Calculations on the isolated neutral Ne–Ru diatomic system (lowest electronic state found, head-on collision, by centre-of-mass energy) with scalar-relativistic CCSD(T) (remark: not checked against measurements) yield an internuclear separation at closest approach for E = 1000 eV of 0.479 angstrom and an internuclear separation at closest approach for E = 3000 eV of 0.3134 angstrom.
Calculations on an isolated pair of neutral O and P atoms (lowest electronic state found, head-on collision, by centre-of-mass energy) with scalar-relativistic r2SCAN (remark: not checked against measurements) yield an internuclear separation at closest approach for E = 1000 eV of 0.3243 angstrom and an internuclear separation at closest approach for E = 3000 eV of 0.1939 angstrom.
With scalar-relativistic MP2, we obtain for the isolated neutral Fe–Ir diatomic system (lowest electronic state found, head-on collision, by centre-of-mass energy) (remark: not checked against measurements; lacks spin-orbit coupling, which matters here) an internuclear separation at closest approach for E = 1 eV of 1.722 angstrom, an internuclear separation at closest approach for E = 3 eV of 1.655 angstrom and an internuclear separation at closest approach for E = 100 eV of 1.060 angstrom.
With scalar-relativistic LDA, we obtain for the isolated neutral Be–Ir diatomic system (lowest electronic state found, head-on collision, by centre-of-mass energy) (remark: not checked against measurements; lacks spin-orbit coupling, which matters here) an internuclear separation at closest approach for E = 1 eV of 1.388 angstrom, an internuclear separation at closest approach for E = 3 eV of 1.332 angstrom, an internuclear separation at closest approach for E = 10 eV of 1.203 angstrom, an internuclear separation at closest approach for E = 30 eV of 1.009 angstrom and an internuclear separation at closest approach for E = 100 eV of 0.784 angstrom.
With scalar-relativistic CCSD(T), we obtain for the isolated neutral C–Co diatomic system (lowest electronic state found, head-on collision, by centre-of-mass energy) (remark: not checked against measurements) an internuclear separation at closest approach for E = 1 eV of 1.190 angstrom, an internuclear separation at closest approach for E = 3 eV of 1.139 angstrom, an internuclear separation at closest approach for E = 10 eV of 1.026 angstrom, an internuclear separation at closest approach for E = 30 eV of 0.873 angstrom, an internuclear separation at closest approach for E = 100 eV of 0.687 angstrom and an internuclear separation at closest approach for E = 300 eV of 0.521 angstrom.
With scalar-relativistic LDA, we obtain for the isolated neutral S–Pt diatomic system (lowest electronic state found, head-on collision, by centre-of-mass energy) (remark: not checked against measurements; lacks spin-orbit coupling, which matters here) an internuclear separation at closest approach for E = 1 eV of 1.566 angstrom, an internuclear separation at closest approach for E = 3 eV of 1.526 angstrom, an internuclear separation at closest approach for E = 10 eV of 1.424 angstrom, an internuclear separation at closest approach for E = 30 eV of 1.265 angstrom and an internuclear separation at closest approach for E = 100 eV of 1.042 angstrom.
With scalar-relativistic ωB97M-V, we obtain for the isolated neutral Sr–Ru diatomic system (lowest electronic state found, head-on collision, by centre-of-mass energy) (remark: not checked against measurements) an internuclear separation at closest approach for E = 1 eV of 1.879 angstrom, an internuclear separation at closest approach for E = 3 eV of 1.751 angstrom, an internuclear separation at closest approach for E = 10 eV of 1.573 angstrom, an internuclear separation at closest approach for E = 30 eV of 1.373 angstrom, an internuclear separation at closest approach for E = 100 eV of 1.128 angstrom and an internuclear separation at closest approach for E = 300 eV of 0.905 angstrom.
Calculations on the isolated neutral Co–Sn diatomic system (lowest electronic state found, head-on collision, by centre-of-mass energy) with scalar-relativistic PBE0 (remark: not checked against measurements) yield an internuclear separation at closest approach for E = 1 eV of 1.882 angstrom, an internuclear separation at closest approach for E = 3 eV of 1.781 angstrom, an internuclear separation at closest approach for E = 10 eV of 1.596 angstrom, an internuclear separation at closest approach for E = 30 eV of 1.367 angstrom, an internuclear separation at closest approach for E = 100 eV of 1.098 angstrom and an internuclear separation at closest approach for E = 300 eV of 0.854 angstrom.